| Formula | Case | Method | Remark | Binding energy of the Co 2p3/2 photoemission line (zero at the Fermi level, calibrated using one measured line) [eV] |
|---|---|---|---|---|
| clean Co(0001) | surface Co atom (bonded to 9 Co, and to 2 F of the adsorbate; 0.2 Å above the adsorbate-free surface's top heavy atom) beside reacted NF3 (split into N (on Co) and 3 × F (on Co)), adsorbed at an areal density of 1.19/nm² | PBEsol ΔSCF on r2SCAN+rVV10 geometries | its lab check passed, but had no case like this; its calibration, in a metal, may not carry over; other products may be lower; about the mean of a spin-split line | 778.05 |